Simulation summary

crystal; case; theory; remark; molecular ΔE_ads (negative for binding) [eV]
bare Ru(0001) slab; "HfCl4 adsorbed on a full inhibitor layer of HCOOH (bound by HCOOH → CHO2* + ½ H2; 7.6 per nm²), less one molecule per cell,, 1.57 nm² surface unit cell"; r2SCAN+rVV10; "not checked against measurements; the inhibitors move aside, over an unknown barrier"; -2.11
OH-terminated amorphous SiO₂ (4.1 OH nm⁻²); "dicarbonyl(cyclopentadienyl)(ethyl)ruthenium adsorbed on a full inhibitor layer of (dimethylamino)trimethylsilane (bound by SiMe3(NMe2) + H* → SiC3H9* + C2H7N; 2.8 per nm²), 1.45 nm² surface unit cell"; HSE06-D3(BJ)//r2SCAN+rVV10; "not checked against measurements; one patch of a glass that a learned potential made; the slab has a lower form"; -0.62
bare TiN(100); "H2 adsorbed on a full inhibitor layer of aniline (bound by aniline → C6H6N* + ½ H2; 4.5 per nm²), 1.78 nm² cell"; r2SCAN+rVV10; this method missed its lab check on layers' densities and losses; -0.25
bare W(110); "Mo(CO)6 adsorbed on a full inhibitor layer of benzotriazole (bound by benzotriazole → C6H5N3*; 2.0 per nm²), 1.48 nm² cell"; optB88-vdW//r2SCAN+rVV10; not checked against measurements; -0.65
OH-terminated amorphous HfO₂ (6.7 OH nm⁻²); "tetrakis(dimethylamido)hafnium adsorbed on a full inhibitor layer of 1,2,4-triazole (bound by triazole + OH* → C2H2N3* + H2O; 4.2 per nm²), less one molecule per cell,, 1.19 nm² surface unit cell"; optB88-vdW//r2SCAN+rVV10; "not checked against measurements; one patch of a glass that a learned potential made"; -1.36
OH-terminated amorphous Al₂O₃ (7.2 OH nm⁻²); (1,3-cyclohexadiene)(p-cymene)ruthenium adsorbed, 1.11 nm² surface unit cell; rev-vdW-DF2//r2SCAN+rVV10; "not checked against measurements; includes a surface proton's move; one patch of a glass that a learned potential made; the slab has a lower form"; -1.09
a-Si₃N₄ with 4.3 NH₂/nm² and 4.3 NH/nm²; butylamine adsorbed, 1.16 nm² surface unit cell; r2SCAN+rVV10; "not checked against measurements; one patch of a glass that a learned potential made; the slab has a lower form"; -0.91
bare Mo(110); "MoCl5 adsorbed on a full inhibitor layer of 1,2,4-triazole (bound by triazole → C2H3N3*; 2.6 per nm²), less one molecule per cell,, 1.54 nm² cell"; rev-vdW-DF2//r2SCAN+rVV10; not checked against measurements; -6.56
bare Cu(100) slab; (dimethylamino)trimethylsilane adsorbed, 1.01 nm² surface unit cell; RPBE//r2SCAN+rVV10; not checked against measurements; 0.67
bare Co(0001); "tricarbonyl(trimethylenemethane)ruthenium adsorbed on a full inhibitor layer of bis(dimethylamino)dimethylsilane (bound by SiMe2(NMe2)2 → SiC6H17N2* + ½ H2; 0.7 per nm²), 1.47 nm² cell"; r2SCAN+rVV10; not checked against measurements; -2.12
amorphous MoO3 with 4.1 OH per nm² (a model of molybdenum's native oxide); HfI4 adsorbed, 1.46 nm² cell; rev-vdW-DF2//r2SCAN+rVV10; "not checked against measurements; includes a rearrangement of the surface; one patch of a glass that a learned potential made"; -1.22
Si(100) (2×1) reconstructed surface with every dimer atom capped by one H; B2H6 adsorbed, 1.18 nm² surface unit cell; r2SCAN+rVV10; not checked against measurements; -0.18
OH-terminated amorphous TiO₂ (4.1 OH nm⁻²); "HfCl4 adsorbed on a full inhibitor layer of pyridine (bound by pyridine + H* → C5H6N*; 1.4 per nm²), 1.46 nm² surface unit cell"; rev-vdW-DF2//r2SCAN+rVV10; "not checked against measurements; includes a rearrangement of the surface; one patch of a glass that a learned potential made; the reference layer relaxed to a lower form"; -1.31